Calculated properties

r2SCAN+U predicts that Na2MgMn2O6 [R-3] has a calculated band gap of 2.7 eV.
DFT (r2SCAN) gives V4MnB2P [I4/mcm] a density of 6.13 g/cm³, a cohesive energy of 5.54 eV/atom and a states at Fermi level of 0.438 per eV per atom.
DFT (r2SCAN) gives GeNb2O6 [C2/c] a calculated band gap of 2.1 eV.
DFT (r2SCAN) predicts that CaLuNiGe3 [Cmmm] has an energy above competing phases of 32 meV/atom and a states at Fermi level of 0.33 per eV per atom.
r2SCAN+rVV10 predicts that Ba2Gd2Sn3Te8 [P2] has a volume of 36 Å³/atom.
r2SCAN+rVV10 gives La2CdSe4 [I-42d] a magnetic moment of 0.0 μB/atom.
DFT-PBE predicts that Tl3FeF6 [R-3] has a magnetic moment of 0.0 μB/atom.
hybrid DFT (HSE06) predicts that Li13Sb3Te2 [C2/m] has a calculated band gap of 1.7 eV.
r2SCAN+rVV10 predicts that TiOsAs [P4/nmm] has a formation energy of -0.5 eV/atom.
DFT (r2SCAN) gives FeBr3 [R-3c] a magnetisation μ0M in r2SCAN of 0.00 T.
r2SCAN+U predicts that Li3VO4 [P-43m] has a magnetic moment of 0.0 μB/atom.
hybrid DFT (HSE06) gives LuBi2O4I [P4/mmm] a calculated least direct gap of 2.89 eV.